Computed values

BEEF-vdW run on cubic SnBaO3 (Pm-3m), substitutional B impurity at the Sn site, site fraction 1/8 (remark: doubtful: the cell isn't fully relaxed) finished: total spin moment m_s of the cell = 0.000 μB, highest spin magnetic moment among all atomic sites = 0.000 μB
MGGAC run on Ag2CdSnSSe3 (Cm), Fe substituting for Sn, 1 in 4 finished: total spin moment m_s of the cell = 4.022 μB, highest spin magnetic moment among all atomic sites = 3.718 μB
DFT-LDA run on CrScNa2Se4 (P2/m), substitutional Cl impurity at the Se site (next to 1 Cr, 3 Na and 2 Sc), site fraction 1/16 finished: total spin moment m_s of the cell = 13 μB, highest spin magnetic moment among all atomic sites = 3.507 μB
DFT-LDA run on LiO (C2/m), substitutional Mg impurity at the Li site, site fraction 1/24 finished: total spin moment m_s of the cell = 1 μB, highest spin magnetic moment among all atomic sites = 0.445 μB
DFT (r2SCAN) run on Cd7S2Te5 (R3m), neutral Cd vacancy (site 1 of 7), 42-atom cell (remark: doubtful) finished: total spin moment m_s of the cell = 0.263 μB, highest spin magnetic moment among all atomic sites = 0.086 μB
DFT (PBEsol) run on Ca2BN2F (Pnma), substitutional Ni impurity at the B site, site fraction 1/8 finished: total spin moment m_s of the cell = 1 μB, highest spin magnetic moment among all atomic sites = 0.492 μB
AM05 run on ordered AlTa0.5Nb0.5O4 (C2), neutral Ta on the Al site (site 2 of 2), simulation box of 24 atoms (remark: doubtful: the moment doesn't fit the electron count, so bands are partly filled on this k-mesh) finished: total spin moment m_s of the cell = 1.698 μB, highest spin magnetic moment among all atomic sites = 0.532 μB
DFT (r2SCAN) run on GeS2 (P42/nmc), Au substituting for Ge, 1 in 8 finished: total spin moment m_s of the cell = 1 μB, highest spin magnetic moment among all atomic sites = 0.103 μB
DFT (PBEsol) run on fergusonite LaNbO4 (C2/c), Ru substituting for Nb, 12.5% Ru finished: total spin moment m_s of the cell = 1 μB, highest spin magnetic moment among all atomic sites = 0.503 μB
DFT (r2SCAN) run on Ba2RuN2 (I4/mmm), neutral N vacancy, 25-atom cell finished: total spin moment m_s of the cell = 3 μB
DFT (r2SCAN) run on Ga2ZnO4 spinel, substitutional Ti impurity at the Zn site, doped with 25% titanium (remark: doubtful: the moment doesn't fit the electron count, so bands are partly filled on this k-mesh) finished: total spin moment m_s of the cell = 1.708 μB, highest spin magnetic moment among all atomic sites = 1.246 μB
r2SCAN+rVV10 run on AgCl (R3m), Se substituting for Cl (site 2 of 4), 1 in 16 (remark: doubtful: the moment doesn't fit the electron count, so bands are partly filled on this k-mesh) finished: total spin moment m_s of the cell = 0.778 μB, highest spin magnetic moment among all atomic sites = 0.214 μB